Computed values

## Ruddlesden-Popper Ba2ZrO4
r2SCAN0 results
calculated band gap: 5.8 eV

## MgCoGa2(001) slab [Cmcm], non-spin-polarized
DFT-r2SCAN results
surface energy: 1.3 J/m²

## Zr3NbC4(01-18) slab [R-3m], slab: large
DFT-r2SCAN results
adsorption energy of O by r2SCAN: -0.27 eV

## TeF4 [P212121]
DFT-HSE06 results
calculated least direct gap: 5.88 eV

## Hf2TiN3(01-12) slab [P-3m1]
DFT-r2SCAN results
work function: 2.2 eV

## Sc2Co3Ge5 [Cmc21], single silicon impurity atom
DFT-r2SCAN results
heat of solution of Si: -0.37 eV
heat of solution of Si at saturation: 0.37 eV
change of volume by one atom of Si: -3.1 Å³

## PtGe15Te8Se8(-311) slab [P1]
DFT-r2SCAN results
remark: may be polar
surface energy: 0.3 J/m²

## MgIn3Ru4O16 [P2], V_O⁰
DFT-r2SCAN results
change of the net moment by a vacancy: 0.28 μB